Computed values

* BaMoF6 [P-1], (1-10) face, terminated by F over F and F: r2SCAN+U computed electronic band gap of the surface 1.62 eV
* Y2.167Sc3.833WO12 [R-3], random alloy: DFT-r2SCAN mixing energy 14.0 meV/atom, regular-solution coefficient of the mixing energy 0.193 eV per shared site, ρ 5.33 g/cc, volume expansion relative to Vegard's rule 0.5 %
* Ag2PSe3 [P212121], missing silver atom, site 4a at 0.23 0.29 0.37, in the growth that favours it most: r2SCAN with HSE06 band edges (remark: From another starting structure this defect rearranged the whole cell, so a lower form exists, its energies are upper limits, and its levels may be wrong) energy of defect formation with the Fermi level at the gap centre -0.37 eV
* HgTe [P3221]: r2SCAN+rVV10 Hg–Te nearest-neighbor distance 2.73 angstrom